DFT results

LAK on r2SCAN geometries predicts that an O atom (bonded to 1 In, 1 Ga and 1 Zn; 3.57 Å from the defect) at an O vacancy (charge +2; the missing O was bonded to 2 In and 1 Ga; nearest metals In at 2.6 Å, In at 2.6 Å, Zn at 2.8 Å, In at 2.9 Å and Ga at 3.1 Å) in amorphous phase of InGaZnO4 (270 K/ps quench) (remark: such values missed their lab check; a learned potential made the glass) has a ¹⁷O QCC (C_Q) of 6.05 MHz.

HSE06 on r2SCAN geometries gives an O atom (bonded to 2 Ga and 1 Zn; 3.61 Å from the defect) at an O vacancy (charge +2; the missing O was bonded to 1 In and 2 Ga; nearest metals Ga at 2.6 Å, In at 2.7 Å, Ga at 2.8 Å, Zn at 3.3 Å and Ga at 3.3 Å) in amorphous In-Ga-Zn oxide (In:Ga:Zn = 2:1:2) (remark: such values missed their lab check; a learned potential made the glass) a ¹⁷O QCC (C_Q) of 4.58 MHz.

r2SCAN predicts that an O atom (bonded to 3 Ga; 3.82 Å from the defect) at interstitial H (charge -1; as H on metal; nearest metals Zn at 1.7 Å, Ga at 1.9 Å, Zn at 2.6 Å, Ga at 2.9 Å and In at 3.0 Å) in amorphous In-Ga-Zn oxide (In:Ga:Zn = 1:2:1) (remark: such values missed their lab check; a learned potential made the glass; usually not the lowest form at this charge; includes a lasting rearrangement of the glass) has a ¹⁷O QCC (C_Q) of 5.54 MHz and an electric-field-gradient (EFG) asymmetry η of 0.43.

r2SCAN with semicore states gives an O atom (bonded to 3 Ga at 1.82 to 2.07 Å) in amorphous Ga2O3 (defect-free, quenched sample 4) (remark: such values missed their lab check; a learned potential made the glass) a ¹⁷O QCC (C_Q) of 4.81 MHz.

HSE06 on r2SCAN geometries predicts that an O atom (bonded to 2 In and 1 Zn at 1.97 to 2.21 Å) in amorphous indium zinc oxide with an atomic In:Zn ratio of 2:1 (sample 1, generated by quenching, no defect introduced) (remark: such values missed their lab check; a learned potential made the glass) has a ¹⁷O QCC (C_Q) of -2.21 MHz.

HSE06 on r2SCAN geometries gives an O atom (bonded to 2 In and 1 Ga; 3.53 Å from the defect) at interstitial H (charge -1; as a hydroxyl; nearest metals Zn at 2.5 Å, Ga at 2.5 Å, In at 2.7 Å, Ga at 2.8 Å and Ga at 2.8 Å) in a-InGaZnO (In:Ga:Zn = 2:2:1) (remark: such values missed their lab check; a learned potential made the glass; metals trap two of the electrons, and in HSE06 such forms are almost never as stable as charge +1) a ¹⁷O QCC (C_Q) of -3.55 MHz.

HSE06 on r2SCAN geometries gives an O atom (bonded to 1 In, 1 Ga and 1 Zn at 1.83 to 2.12 Å) in amorphous In-Ga-Zn oxide (In:Ga:Zn = 2:3:1) (defect-free, quenched sample 2) (remark: such values missed their lab check; a learned potential made the glass) a ¹⁷O QCC (C_Q) of 4.82 MHz.

r2SCAN gives an O atom (bonded to 2 In and 1 Ga at 1.86 to 2.18 Å) in a-InGaZnO (In:Ga:Zn = 4:2:3) (sample 5, generated by quenching, no defect introduced) (remark: such values missed their lab check; a learned potential made the glass; the sign means little, as η is near 1) a ¹⁷O QCC (C_Q) of 2.31 MHz and an electric-field-gradient (EFG) asymmetry η of 0.94.

r2SCAN with semicore states gives an O atom (bonded to 1 In, 1 Ga and 1 Zn at 1.83 to 2.12 Å) in amorphous In-Ga-Zn oxide (In:Ga:Zn = 1:3:6) (defect-free, quenched sample 2) (remark: such values missed their lab check; a learned potential made the glass) a ¹⁷O QCC (C_Q) of 4.05 MHz.

LAK on r2SCAN geometries predicts that an O atom (bonded to 1 Ga and 3 Zn at 1.90 to 2.08 Å) in a-InGaZnO (In:Ga:Zn = 1:1:2) (sample 2, generated by quenching, no defect introduced) (remark: such values missed their lab check; a learned potential made the glass) has a ¹⁷O QCC (C_Q) of -1.37 MHz.

LAK on r2SCAN geometries predicts that an O atom (bonded to 3 In; 3.92 Å from the defect) at interstitial H (charge -1; as a hydroxyl; nearest metals Zn at 2.5 Å, Zn at 2.5 Å, Zn at 2.7 Å, In at 2.9 Å and Zn at 3.1 Å) in amorphous indium zinc oxide with an atomic In:Zn ratio of 1:2 (remark: such values missed their lab check; a learned potential made the glass; it may ionize in a larger cell; metals trap two of the electrons, and in HSE06 such forms are almost never as stable as charge +1; includes a lasting rearrangement of the glass) has a ¹⁷O QCC (C_Q) of 4.87 MHz.

r2SCAN predicts that an O atom (bonded to 3 In and 1 Ga; 3.02 Å from the defect) at an O vacancy holding one H (charge +1; as H on metal; the missing O was bonded to 3 In and 1 Ga; nearest metals In at 2.1 Å, In at 2.4 Å, In at 2.5 Å, Ga at 3.2 Å and Ga at 3.4 Å) in amorphous indium gallium oxide with an atomic In:Ga ratio of 3:1 (remark: such values missed their lab check; a learned potential made the glass; includes a lasting rearrangement of the glass) has a ¹⁷O QCC (C_Q) of -2.92 MHz and an electric-field-gradient (EFG) asymmetry η of 0.71.

r2SCAN gives an O atom (bonded to 3 In and 1 Zn; 3.37 Å from the defect) at interstitial H (charge -1; as H on metal; nearest metals In at 1.7 Å, Zn at 2.3 Å, Ga at 3.0 Å, In at 3.4 Å and In at 3.4 Å) in amorphous In-Ga-Zn oxide (In:Ga:Zn = 2:1:1) (remark: such values missed their lab check; a learned potential made the glass; usually not the lowest form at this charge) a ¹⁷O QCC (C_Q) of 3.29 MHz and an electric-field-gradient (EFG) asymmetry η of 0.28.

HSE06 on r2SCAN geometries predicts that an O atom (bonded to 3 In; 2.83 Å from the defect) (the lower in coupling of 2 such) at interstitial H (charge +1; as a hydroxyl; nearest metals In at 2.7 Å, In at 2.8 Å, In at 3.1 Å, In at 3.2 Å and In at 3.2 Å) in non-crystalline In2O3 (remark: such values missed their lab check; a learned potential made the glass; includes a lasting rearrangement of the glass; the sign means little, as η is near 1) has a ¹⁷O QCC (C_Q) of 5.66 MHz.

r2SCAN predicts that an O atom (bonded to 1 In and 3 Zn; 3.65 Å from the defect) at an O vacancy (charge 0; the missing O was bonded to 4 Zn; nearest metals Zn at 1.7 Å, Zn at 1.9 Å, Zn at 2.1 Å, Zn at 2.8 Å and Zn at 2.9 Å) in amorphous In-Zn oxide (In:Zn = 1:5) (remark: such values missed their lab check; a learned potential made the glass; it may ionize in a larger cell) has a ¹⁷O QCC (C_Q) of 4.07 MHz and an electric-field-gradient (EFG) asymmetry η of 0.46.

r2SCAN gives an O atom (bonded to 1 Ga and 3 Zn; 3.62 Å from the defect) at interstitial H (charge -1; as H on metal; nearest metals Ga at 1.5 Å, Ga at 2.3 Å, Zn at 2.5 Å, Zn at 3.0 Å and Ga at 3.1 Å) in a-InGaZnO (In:Ga:Zn = 1:1:4) (remark: such values missed their lab check; a learned potential made the glass; usually not the lowest form at this charge) a ¹⁷O QCC (C_Q) of -2.86 MHz and an electric-field-gradient (EFG) asymmetry η of 0.17.